{"formula": "VTiSi2", "sg": "Cmmm", "case": "Hf substituting for V, 1 in 8", "xc": "optB88-vdW", "remark": "doubtful: it includes the strain energy of another functional's geometry", "energy of substitution [eV]": -0.21}
{"formula": "low cristobalite (silicon dioxide)", "case": "(100) face, 7.6 Å thick layer", "expt.": "SiO2 (amorphous): ionisation energy = 9.4 eV", "xc": "optB86b-vdW", "ionization potential [eV]": 8.21}
{"formula": "BiSb3S3Te3", "sg": "Cm", "xc": "SevenNet-0+D3(BJ) (machine-learned potential)", "bulk modulus B0 [GPa]": 39}
{"formula": "mercury zinc telluride Hg2ZnTe3", "sg": "Imm2, #44", "case": "(010) face, 20.6 Å thick layer", "xc": "PBEsol", "ionization potential [eV]": 5.00}
{"formula": "diamond-cubic Ge", "sg": "Fd-3m", "case": "(111) surface, 9.9 Å film, hydrogen-capped", "xc": "PBEsol", "E_vac − E_CBM [eV]": 4.02}
{"formula": "Ru-Cu-Al compound RuCuAl4", "sg": "P4/mmm, #123", "xc": "r2SCAN", "density of states N(E) averaged over approximately EF ± 0.2 eV [states/eV per atom]": 0.463}
{"formula": "sodium chromium nitride NaCrN2", "sg": "I-42d, #122", "case": "neutral sodium-on-chromium antisite defect (NaCr), vs. pure elements, 32 atoms/cell", "xc": "PET-OMat-S (machine-learned potential)", "formation enthalpy [eV]": 2.14}
{"formula": "indium(III) phosphide", "case": "(110) slab, approximately 8 Å thick, with N on the outermost P sites", "xc": "PBEsol", "ionization potential [eV]": 4.86}